## PbFCl-type PbFI, atomically thin sheet, thickness 1 layer
LDA results
conduction band minimum below the vacuum level: 4.61 eV

## Sn2Si5C (space group Cm), (010) surface plane, 3.9-Å-thick slab
HSE06 results
conduction band minimum below the vacuum level: 4.10 eV

## monoclinic ruthenium tetraphosphide, (010) surface plane, 11.6-Å-thick slab
PBEsol results
conduction band minimum below the vacuum level: 4.99 eV

## ZrSnO4 (space group I-4m2), (100) surface plane, 9.9-Å-thick slab
PBEsol results
conduction band minimum below the vacuum level: 4.14 eV

## NaAg2Cl3 (space group I4/mmm), (110) surface plane, 11.0-Å-thick slab
r²SCAN+rVV10 results
conduction band minimum below the vacuum level: 3.43 eV

## HfTiSnS6 (space group R3), sheet, 1 layer
rVV10 results
remark: doubtful
conduction band minimum below the vacuum level: 6.08 eV

## PbO2 (space group C2/m), (100) surface, 7.8 Å film
HSE06 results
conduction band minimum below the vacuum level: 7.10 eV

## SrCaGe (space group F-43m), (110) surface, 10.4 Å film
r2SCAN results
conduction band minimum below the vacuum level: 2.68 eV

## InAlTe3 (space group Cc), (010) surface plane, 6.4-Å-thick slab
r2SCAN results
conduction band minimum below the vacuum level: 4.25 eV

## ScBiO3 (space group P21/c), (001) surface, 11.3 Å film
PBEsol results
conduction band minimum below the vacuum level: 2.64 eV

## Na2ZnPH (space group P21/m), (010) surface plane, 9.9-Å-thick slab
PBEsol results
conduction band minimum below the vacuum level: 2.33 eV

## La2AgP2O (space group C2/m), (110) surface plane, 12.1-Å-thick slab
MS0 results
conduction band minimum below the vacuum level: 2.23 eV

## KBH4 (potassium tetrahydridoborate) (space group P42/nmc), (100) surface plane, 11.6-Å-thick slab
HSE06 results
conduction band minimum below the vacuum level: 0.90 eV

## RhPoBr, neutral Rh vacancy defect in a sheet, simulation box of 36 atoms
HSE06 results
conduction band minimum below the vacuum level: 4.47 eV

## In8Te2Se3S3, atomically thin sheet
PBEsol results
remark: doubtful
conduction band minimum below the vacuum level: 4.24 eV

## In2Al2N3P (space group P3m1), (11-20) surface plane, 8.5-Å-thick slab
TM results
conduction band minimum below the vacuum level: 4.17 eV

## ordered Cs0.8K0.2Au (space group P4/mmm), (110) surface plane, 11.7-Å-thick slab
r2SCAN results
conduction band minimum below the vacuum level: 2.23 eV

## alpha-osmium tetraphosphide, (010) surface plane, 18.7-Å-thick slab
HISS results
conduction band minimum below the vacuum level: 4.79 eV

## LiCaSb (space group Pnma), (001) surface plane, 12.3-Å-thick slab
HSE06 results
conduction band minimum below the vacuum level: 1.68 eV

## BaThSb2 (space group R-3m), (11-20) surface plane, 4.6-Å-thick slab
PBEsol results
conduction band minimum below the vacuum level: 2.94 eV

## Ga2TeS, Zn substituting for Ga (next to 1 Ga, 1 S and 2 Te) in a sheet, 1 in 16
r2SCAN results
remark: doubtful
conduction band minimum below the vacuum level: 5.26 eV

## BaCuBi (space group I41md), (110) surface plane, 8.3-Å-thick slab
r²SCAN+SOC results
conduction band minimum below the vacuum level: 3.01 eV

## LiBC (lithium borocarbide) (space group P63/mmc), (11-20) surface plane, 6.9-Å-thick slab
PBEsol results
conduction band minimum below the vacuum level: 3.42 eV

## HfWSi2C4 (space group P3m1), (11-20) surface, 8.0 Å film
PBEsol results
conduction band minimum below the vacuum level: 3.97 eV

## Cs5H4Br (space group C2/m), (010) surface plane, 9.1-Å-thick slab
HSE06 results
conduction band minimum below the vacuum level: 0.71 eV

## AgGaS2 (space group Pmn21), (100) surface, 7.8 Å film
PBEsol results
conduction band minimum below the vacuum level: 4.34 eV

## SnGeSeTe (space group R3m), (010) surface plane, 10.4-Å-thick slab
HISS results
conduction band minimum below the vacuum level: 4.12 eV

## Ga5N2P2Sb (space group R3m), (11-20) surface plane, 5.5-Å-thick slab
PBEsol results
conduction band minimum below the vacuum level: 4.54 eV

## ordered Si0.5Ge0.5 (space group Cm), (010) surface plane, 5.9-Å-thick slab passivated with hydrogen
HSE06@PBE results
conduction band minimum below the vacuum level: 2.95 eV

## ordered In0.25Al0.75As (space group P3m1), (11-20) surface plane, 6.1-Å-thick slab
HLE16 results
conduction band minimum below the vacuum level: 4.91 eV

## CdZnS2 (space group Pmc21), (010) surface, 20.6 Å film
LDA results
conduction band minimum below the vacuum level: 4.52 eV

## SiP (space group R3m), sheet, 1 layer
rVV10 results
conduction band minimum below the vacuum level: 4.50 eV